Simulation summary

1. gallium aluminum nitride (GaAl2N3), slab model of the (010) surface, about 14 Å thick ({110} on the underlying cubic axes), with Sc for the outermost Al: DFT-LDA electron affinity 2.15 eV
2. scandium indium nitride (Sc3InN4) in C2/m, monoclinic, Sn_In center, 1 in 6: WC (remark: doubtful: it includes the strain energy of another functional's geometry) ΔE_sub 0.42 eV
3. delta-TiH2 in Fm-3m, (110) surface, 13.9 Å film: WC (remark: doubtful: it includes the strain energy of another functional's geometry) surface energy γ 1.85 J m-2
4. Ga2PN in P-4m2: DFT (PBE) mean atomic volume 16.0 Å^3/atom